Calculated properties

wurtzite AlN [P63mc], Ti on Al's site, charge +1, no free-carrier scattering, 1e20 defects/cm³ by PBEsol (partly with r²SCAN force constants) + T-matrix and Boltzmann transport (remark: the same calculation in r2SCAN missed its lab check on dopants that give free carriers; the defect's scattering is probably a little low) → average phonon-defect relaxation rate 1/τ at 2 THz, force-constant change only 0.18 ns⁻¹, average phonon-defect relaxation rate 1/τ at 3 THz, force-constant change only 0.86 ns⁻¹, average phonon-defect relaxation rate 1/τ at 4 THz, force-constant change only 2.5 ns⁻¹, average phonon-defect relaxation rate 1/τ at 6 THz, force-constant change only 13 ns⁻¹, average phonon-defect relaxation rate 1/τ at 8 THz, force-constant change only 19 ns⁻¹, average phonon-defect relaxation rate 1/τ at 12 THz, force-constant change only 18 ns⁻¹
3C-CSi, Sc$_{\mathrm{C}}$ center, charge +3, Sc relaxed off the site, like an interstitial beside a vacancy, no free-carrier scattering, 1e20 defects/cm³ by PBEsol (partly with r²SCAN force constants) + T-matrix and Boltzmann transport (remark: the same calculation in r2SCAN missed its lab check on dopants that give free carriers; the defect's scattering is probably a little low; from a small supercell, whose images affect the defect strongly) → average phonon-defect relaxation rate 1/τ at 2 THz, force-constant change only 2.7 ns⁻¹, average phonon-defect relaxation rate 1/τ at 3 THz, force-constant change only 100 ns⁻¹, average phonon-defect relaxation rate 1/τ at 4 THz, force-constant change only 16 ns⁻¹, average phonon-defect relaxation rate 1/τ at 6 THz, force-constant change only 150 ns⁻¹, average phonon-defect relaxation rate 1/τ at 8 THz, force-constant change only 200 ns⁻¹, average phonon-defect relaxation rate 1/τ at 12 THz, force-constant change only 160 ns⁻¹
MgO, Cl$_{\mathrm{O}}$ center, charge +1, no free-carrier scattering, 1e20 defects/cm³ by r²SCAN + T-matrix and Boltzmann transport (remark: this method missed its lab check on dopants that give free carriers; the defect's scattering is probably a little low) → average phonon-defect relaxation rate 1/τ at 2 THz, force-constant change only 0.086 ns⁻¹, average phonon-defect relaxation rate 1/τ at 3 THz, force-constant change only 0.60 ns⁻¹, average phonon-defect relaxation rate 1/τ at 4 THz, force-constant change only 2.5 ns⁻¹, average phonon-defect relaxation rate 1/τ at 6 THz, force-constant change only 26 ns⁻¹, average phonon-defect relaxation rate 1/τ at 8 THz, force-constant change only 180 ns⁻¹, average phonon-defect relaxation rate 1/τ at 12 THz, force-constant change only 200 ns⁻¹
BN [F-43m], C on B's site, charge +1, no free-carrier scattering, 1e20 defects/cm³ by PBEsol (partly with r²SCAN force constants) + T-matrix and Boltzmann transport (remark: the same calculation in r2SCAN missed its lab check on dopants that give free carriers; the defect's scattering is probably a little low) → average phonon-defect relaxation rate 1/τ at 3 THz, force-constant change only 0.0031 ns⁻¹, average phonon-defect relaxation rate 1/τ at 4 THz, force-constant change only 0.011 ns⁻¹, average phonon-defect relaxation rate 1/τ at 6 THz, force-constant change only 0.070 ns⁻¹, average phonon-defect relaxation rate 1/τ at 8 THz, force-constant change only 0.25 ns⁻¹, average phonon-defect relaxation rate 1/τ at 12 THz, force-constant change only 1.6 ns⁻¹, average phonon-defect relaxation rate 1/τ at 16 THz, force-constant change only 7.1 ns⁻¹
bixbyite In2O3 [Ia-3], interstitial Zn, charge +2, no free-carrier scattering, 1e20 defects/cm³ by r²SCAN + T-matrix and Boltzmann transport (remark: this method missed its lab check on dopants that give free carriers; the defect's scattering is probably a little low) → average phonon-defect relaxation rate 1/τ at 0.5 THz, force-constant change only 0.16 ns⁻¹, average phonon-defect relaxation rate 1/τ at 1 THz, force-constant change only 3.2 ns⁻¹, average phonon-defect relaxation rate 1/τ at 1.5 THz, force-constant change only 25 ns⁻¹, average phonon-defect relaxation rate 1/τ at 2 THz, force-constant change only 96 ns⁻¹, average phonon-defect relaxation rate 1/τ at 3 THz, force-constant change only 120 ns⁻¹, average phonon-defect relaxation rate 1/τ at 4 THz, force-constant change only 110 ns⁻¹
C [Fd-3m], La on C's site, charge +1, no free-carrier scattering, 1e20 defects/cm³ by PBEsol (partly with r²SCAN force constants) + T-matrix and Boltzmann transport (remark: the same calculation in r2SCAN missed its lab check on dopants that give free carriers; from a small supercell, whose images affect the defect strongly) → average phonon-defect relaxation rate 1/τ at 4 THz, force-constant change only 0.39 ns⁻¹, average phonon-defect relaxation rate 1/τ at 6 THz, force-constant change only 2.1 ns⁻¹, average phonon-defect relaxation rate 1/τ at 8 THz, force-constant change only 7.3 ns⁻¹, average phonon-defect relaxation rate 1/τ at 12 THz, force-constant change only 72 ns⁻¹, average phonon-defect relaxation rate 1/τ at 16 THz, force-constant change only 210 ns⁻¹, average phonon-defect relaxation rate 1/τ at 24 THz, force-constant change only 150 ns⁻¹
β-Ga$_{2}$O$_{3}$, N$_{\mathrm{O}}$ center, threefold (two tetrahedral Ga neighbors) O site, charge +1, N relaxed off the site, no free-carrier scattering, 1e20 defects/cm³ by r²SCAN + T-matrix and Boltzmann transport (remark: this method missed its lab check on dopants that give free carriers; the defect's scattering is probably a little low; the longest shear waves are probably too slow) → average phonon-defect relaxation rate 1/τ at 1 THz, force-constant change only 0.18 ns⁻¹
cubic AsB, Zr$_{\mathrm{B}}$ center, charge +1, Zr relaxed off the site, no free-carrier scattering, 1e20 defects/cm³ by PBEsol (partly with r²SCAN force constants) + T-matrix and Boltzmann transport (remark: the same calculation in r2SCAN missed its lab check on dopants that give free carriers; from a small supercell, whose images affect the defect strongly) → average phonon-defect relaxation rate 1/τ at 1.5 THz, force-constant change only 0.88 ns⁻¹, average phonon-defect relaxation rate 1/τ at 2 THz, force-constant change only 3.2 ns⁻¹, average phonon-defect relaxation rate 1/τ at 3 THz, force-constant change only 33 ns⁻¹, average phonon-defect relaxation rate 1/τ at 4 THz, force-constant change only 140 ns⁻¹, average phonon-defect relaxation rate 1/τ at 6 THz, force-constant change only 84 ns⁻¹, average phonon-defect relaxation rate 1/τ at 8 THz, force-constant change only 85 ns⁻¹
AsIn, H$_{\mathrm{As}}$ center, charge +2, H relaxed off the site, like an interstitial beside a vacancy, no free-carrier scattering, 1e20 defects/cm³ by PBEsol (partly with r²SCAN force constants) + T-matrix and Boltzmann transport (remark: the same calculation in r2SCAN missed its lab check on dopants that give free carriers; the defect's scattering is probably a little low; the host's gap nearly or wholly closes in this functional) → average phonon-defect relaxation rate 1/τ at 0.5 THz, force-constant change only 1.3 ns⁻¹, average phonon-defect relaxation rate 1/τ at 1 THz, force-constant change only 100 ns⁻¹, average phonon-defect relaxation rate 1/τ at 1.5 THz, force-constant change only 80 ns⁻¹, average phonon-defect relaxation rate 1/τ at 2 THz, force-constant change only 85 ns⁻¹
GaP, F$_{\mathrm{P}}$ center, neutral, F relaxed off the site, like an interstitial beside a vacancy, 1e20 defects/cm³ by r²SCAN + T-matrix and Boltzmann transport (remark: this method missed its lab check) → average phonon-defect relaxation rate 1/τ at 0.5 THz, force-constant change only 0.041 ns⁻¹, average phonon-defect relaxation rate 1/τ at 1 THz, force-constant change only 0.81 ns⁻¹, average phonon-defect relaxation rate 1/τ at 1.5 THz, force-constant change only 6.8 ns⁻¹, average phonon-defect relaxation rate 1/τ at 2 THz, force-constant change only 68 ns⁻¹, average phonon-defect relaxation rate 1/τ at 3 THz, force-constant change only 74 ns⁻¹
Si, H$_{\mathrm{i}}$ center, charge -1, no free-carrier scattering, 1e20 defects/cm³ by PBEsol (partly with r²SCAN force constants) + T-matrix and Boltzmann transport (remark: the same calculation in r2SCAN missed its lab check on dopants that give free carriers; from a small supercell, whose images affect the defect strongly) → average phonon-defect relaxation rate 1/τ at 1 THz, force-constant change only 0.032 ns⁻¹, average phonon-defect relaxation rate 1/τ at 1.5 THz, force-constant change only 0.19 ns⁻¹, average phonon-defect relaxation rate 1/τ at 2 THz, force-constant change only 0.86 ns⁻¹, average phonon-defect relaxation rate 1/τ at 3 THz, force-constant change only 110 ns⁻¹, average phonon-defect relaxation rate 1/τ at 4 THz, force-constant change only 67 ns⁻¹, average phonon-defect relaxation rate 1/τ at 6 THz, force-constant change only 51 ns⁻¹
AlAs, P$_{\mathrm{As}}$ center, neutral, 1e20 defects/cm³ by r²SCAN + T-matrix and Boltzmann transport (remark: this method missed its lab check) → average phonon-defect relaxation rate 1/τ at 0.5 THz, force-constant change only 0.00019 ns⁻¹, average phonon-defect relaxation rate 1/τ at 1 THz, force-constant change only 0.0034 ns⁻¹, average phonon-defect relaxation rate 1/τ at 1.5 THz, force-constant change only 0.026 ns⁻¹, average phonon-defect relaxation rate 1/τ at 2 THz, force-constant change only 0.14 ns⁻¹, average phonon-defect relaxation rate 1/τ at 3 THz, force-constant change only 2.6 ns⁻¹, average phonon-defect relaxation rate 1/τ at 4 THz, force-constant change only 3.9 ns⁻¹